DFT results

compound, space group, system, functional, remark, result
Hf2Nb3N5, R-3m, at 5 GPa, DFT-r2SCAN, -, volume 10.9 Å^3/atom
RhH3, "R-3c, No. 167", -, DFT-PBE, -, heat of formation 0.14 eV atom⁻¹
ordered In0.5Al0.5P, "P-4m2, No. 115", (001) plane strained biaxially by -1%, DFT-PBEsol, -, unit-cell edge length a 3.970 Å; length of lattice vector c 5.724 Å; density ρ 3.751 g/cm^3; mean distance to the closest neighbouring atom 2.413 Å; shortest Al–neighbor distance in the first coordination shell 2.377 Å; longest Al–X distance (X = first-shell neighbor) 2.377 Å
LiNbO3-type manganese(II) titanate, -, external pressure of 2 GPa, DFT-r2SCAN, doubtful, effective mass of electrons 2.59 m₀
rubidium hydroxide (RbOH), "P21/m, No. 11", (010) plane strained biaxially by +1.5%, DFT-HSE06, -, calculated minimum direct band gap 4.955 eV
Ni2Cu3Al5, "P4/mmm, No. 123", -, DFT-PBE, -, density ρ 5.726 g/cm^3; mean distance to the closest neighbouring atom 2.535 Å; unit-cell edge length a 2.908 Å; length of lattice vector c 15.19 Å; Ni-site bond length averaged over the 14 nearest neighbours 2.679 Å
IrCuAl2, "Cmmm, No. 65", -, SevenNet-l3i5 (machine-learned potential), -, Voigt–Reuss–Hill shear modulus 53.19 GPa; isotropic Young's modulus in the Voigt–Reuss–Hill (VRH) scheme 141.3 GPa; Voigt-Reuss-Hill Poisson ratio ν_VRH 0.328; polycrystalline longitudinal sound velocity 5.141 km s⁻¹; isotropic aggregate V_S 2.601 km s⁻¹; elastic-constant Debye temperature T_D 342.0 K
YCd4PO4, "P4/mmm, No. 123", (001) plane strained biaxially by +1.6%, DFT-PBE, -, volume 17.3 Å^3/atom